Simulation summary

- Al2Fe2Ba2Li4As5P in Pmm2: r²SCAN ΔH_f -0.8 eV atom⁻¹
- Al3CoO6 in R32, treated as non-magnetic: r²SCAN ΔH_f -2.8 eV atom⁻¹
- HfNiS3 in Pnma: r2SCAN+rVV10 ΔH_f -1.2 eV atom⁻¹
- MnP-type FeAs in Pnma: r²SCAN ΔH_f -0.1 eV atom⁻¹ [experiment: formation enthalpy = -43.51 kJ/mol, or -0.2255 eV/atom (westerveldite, 298.15 K)]
- AlFeIr2 in P4/mmm: r²SCAN ΔH_f -0.6 eV atom⁻¹
- ZrGa2O5 in C2/m: r²SCAN ΔH_f -2.6 eV atom⁻¹
- Fe4YBaSi4 in P4/mmm: r²SCAN ΔH_f -0.4 eV atom⁻¹
- Zn4CO in R3m: r²SCAN ΔH_f 0.0 eV atom⁻¹
- Al4Ir5Mn3 in P4mm: r²SCAN ΔH_f -0.8 eV atom⁻¹
- MgMnAl2O6 in R-3: r²SCAN ΔH_f -2.8 eV atom⁻¹
- NbPTe3Se in P2: r2SCAN+rVV10 ΔH_f -0.4 eV atom⁻¹
- BiSr2Ba2SbTe in P212121: optB86b-vdW ΔH_f -1.3 eV atom⁻¹
- RuRh2O6 in P42/mnm: r²SCAN ΔH_f -1.1 eV atom⁻¹
- Mg5As2Te2 in P-3m1: r2SCAN+rVV10 ΔH_f -0.8 eV atom⁻¹
- In3Tl4Co3 in Im-3m: r²SCAN ΔH_f 0.2 eV atom⁻¹
- ScSbS3 in Pnma: HSE06+D3 ΔH_f -1.2 eV atom⁻¹
- PbF3 in Fm-3m: r2SCAN+rVV10 ΔH_f -2.0 eV atom⁻¹
- CoNa3O4 in Pmn21: r2SCAN+U ΔH_f -1.3 eV atom⁻¹
- In2Ge3 in P-3, treated as non-magnetic: r²SCAN ΔH_f 0.1 eV atom⁻¹
- Bi2ZnAgNi in Cm: r2SCAN+rVV10 ΔH_f 0.0 eV atom⁻¹
- ScRh3O6 in P2/c, no spin: r²SCAN ΔH_f -1.6 eV atom⁻¹
- Ge2S5 in C2, treated as non-magnetic: r2SCAN+rVV10 ΔH_f -0.3 eV atom⁻¹
- AlNO4 in Cm: r2SCAN+rVV10 ΔH_f -1.5 eV atom⁻¹
- Ta2Ag2Se5 in P-1: r2SCAN+rVV10 ΔH_f -0.6 eV atom⁻¹